{"formula": "gaseous SiH3(dmae)", "case": "name: (2-dimethylaminoethoxy)silane", "xc": "binary-encounter-Bethe (BEB) theory on G0W0 levels//ωB97X-D3(BJ)", "remark": "this method missed its lab check", "peak electron-impact total ionization cross section (TICS) [Å²]": 19.8}
{"formula": "gaseous Ge(CH2Ph)Cl3", "case": "name: (benzyl)trichlorogermane", "xc": "binary-encounter-Bethe (BEB) theory on Hartree-Fock orbitals with an ωB97M-V threshold", "remark": "this method missed its lab check", "peak electron-impact total ionization cross section (TICS) [Å²]": 26.0}